First-principles data

| Crystal | Symmetry | System | Functional | Maximum long-time d-shell magnetic moment in the paramagnetic phase [μB] | Largest instantaneous d-shell magnetic moment [μB] |
|---|---|---|---|---|---|
| MnGaGe | P4/nmm, No. 129 | vanadium substitutional on Ga, 1-in-8 replacement | PBEsol+DMFT | 2.638 | 3.044 |